Calculated properties

Ni2IrZn in Cmmm / r2SCAN / calculated band-gap energy (incl. SOC) 0.00 eV